{"formula": "NH2 adsorbed on Al-terminated γ-TiAl(110)", "xc": "rev-vdW-DF2", "net Bader charge of the adsorbate [e]": -0.90, "work function shift on adsorption at 1 adsorbate per 1.37 nm² [eV]": -0.33, "ω_max of the adsorbate (harmonic) [1/cm]": 3400}
{"formula": "α-cristobalite SiO2(101) with 4.9 single silanols per nm²", "case": "surface O atom (bonded to Si, and to W of the adsorbate; 0.1 Å above the adsorbate-free surface's top heavy atom) beside the adsorbed product of the step O-WF5* + NH3 → O-WF4(NH2)* + HF (earlier: WF6 binds at O-H and loses F as HF), coverage 0.61 per nm²", "xc": "r2SCAN ΔSCF on r2SCAN+rVV10 geometries", "remark": "its lab check passed, but had no case like this; the product may have lower forms", "O 1s binding energy (referenced to the vacuum level of the adsorbate-free surface, calibrated to one measured line) [eV]": 538.44, "ΔEB(O 1s) relative to the substrate line [eV]": 0.47, "ΔBE_initial(O 1s) vs. substrate peak [eV]": 1.19, "O 1s XPS shift due to final-state effects, measured from the substrate's own peak [eV]": -0.72}
{"formula": "a-InGaZnO4 (cooling rate 270 K/ps)", "case": "In atom (bonded to 5 O; 3.90 Å from the defect) at an O vacancy holding one H (charge +1; as H on metal; the missing O was bonded to 1 In and 2 Ga; nearest metals Ga at 1.8 Å, Ga at 2.0 Å, In at 2.5 Å, In at 3.2 Å and Zn at 3.2 Å)", "xc": "r2SCAN meta-GGA", "remark": "such values missed their lab check, which had only other elements; a learned potential made the glass; includes a lasting rearrangement of the glass", "¹¹⁵In NQCC (C_Q) [MHz]": -255, "EFG asymmetry parameter η": 0.69}
{"formula": "amorphous Al2O3 surface bearing 7.2 OH groups per nm²", "case": "reaction O-H* + InCp → O-In* + CpH (InCp = (cyclopentadienyl)indium), surface cell area 1.11 nm²", "xc": "r2SCAN+rVV10", "remark": "not checked against measurements; one patch of a glass that a learned potential made; the slab has a lower form", "E(adsorbed products) − E(separated reactants) [eV]": -0.90, "reaction energy including product desorption, relative to the separated reactants [eV]": -0.35, "desorption energy of the gaseous by-product [eV]": 0.55}
{"formula": "amorphous Si3N4 with 4.3 NH2 and 4.3 NH per nm²", "case": "inhibitor layer of butylamine (bound by BuNH2 → C4H11N*), 1.16 nm² cell", "xc": "HSE06-D3(BJ)//r2SCAN+rVV10", "remark": "r2SCAN+rVV10 missed its lab check on layers' densities and losses; one patch of a glass that a learned potential made; sensitive to the site; the slab has a lower form", "differential adsorption reaction energy per molecule, 0 → 0.9 molecules/nm² (negative = exothermic) [eV]": -0.93}
{"formula": "In-Ga-Zn oxide (amorphous, 2:1:3 metal atomic ratio)", "case": "O atom (neighbours Zn at 2.01 Å (which has 4 O), In at 2.19 Å (6 O), In at 2.21 Å (6 O), In at 2.23 Å (6 O)), pristine structure from quench run 1", "xc": "r2SCAN ΔSCF", "remark": "not checked against measurements; a learned potential made the glass", "ΔBE(O 1s) relative to the O mean in the defect-free film [eV]": -0.14}
{"formula": "Cp overlayer on the (111) face of platinum", "case": "supercell area of 1.69 nm²", "xc": "rev-vdW-DF2", "remark": "not checked against measurements; lies above a mixture of thinner and denser layers in rev-vdW-DF2", "E_form per adsorbate (mean, 3.5 nm⁻², reference states CH4(g), H2(g)) [eV]": 4.91}
{"formula": "Chevrel LiMo6Se8", "case": "r²SCAN geometry", "xc": "r2SCAN + SOC", "ballistic-limit conductance per cross-sectional area, current crossing the (0001) plane [×10¹⁵ S/m²]": 0.165, "ballistic-limit conductance per cross-sectional area, current crossing the (10-10) plane [×10¹⁵ S/m²]": 0.171, "ballistic-limit conductance per cross-sectional area, current crossing the (11-20) plane [×10¹⁵ S/m²]": 0.164, "ballistic-limit conductance per cross-sectional area, current crossing the (10-11) plane [×10¹⁵ S/m²]": 0.161}